compound & space group & case & theory & γ$_{surf}$ [J/m^2] \\
\hline
Nb$_{5}$Mo$_{5}$Si$_{6}$ & Cm & (31-1)-oriented surface & DFT-r2SCAN & 2.52 \\